{"compound": "bare (100) face of TiN", "system": "reaction MoCl5 → MoCl4* + Cl* at a full inhibitor layer of phenol (bound by phenol → C6H5O* + ½ H2; 5.6 per nm²), less one molecule per cell,, A = 1.78 nm² per cell", "method": "rev-vdW-DF2//r2SCAN+rVV10", "remark": "not checked against measurements; the top may be a constrained point on the way into the layer", "transition-state energy (relative to the separated reactants) [eV]": 0.64, "shift of the transition-state energy by the inhibitor (inhibited less uninhibited surface, each at its best site) [eV]": 5.47}
{"compound": "hydroxylated (1̄11) surface of monoclinic HfO₂ with terminal and bridging OH coverages of 2.3 and 2.3 nm⁻², respectively", "system": "reaction MoCl5 → MoCl4* + Cl*, A = 1.31 nm² per cell", "method": "rev-vdW-DF2//r2SCAN+rVV10", "remark": "r2SCAN+rVV10 missed its lab check on barriers; a higher saddle may lie on the way; an unconfirmed saddle; other bonds change too; the saddle covers only part of the step; the saddle may be that of another motion", "transition-state energy (relative to the separated reactants) [eV]": -2.47}
{"compound": "bare tungsten(110)", "system": "reaction [C4H7O]* + Mo(cht)(CO)3 → [C4H7O]Mo(cht)(CO)2* + CO (Mo(cht)(CO)3 = tricarbonyl(cycloheptatriene)molybdenum) at a full inhibitor layer of butanal (bound by butanal → C4H7O* + ½ H2; 4.0 per nm²), A = 1.48 nm² per cell", "method": "optB88-vdW//r2SCAN+rVV10", "remark": "not checked against measurements; a spectator ligand has slipped on or left its metal; an unconfirmed saddle; the top may be a constrained point on the way into the layer", "transition-state energy (relative to the separated reactants) [eV]": 1.89, "activation barrier (from the adsorbed state) [eV]": 2.60}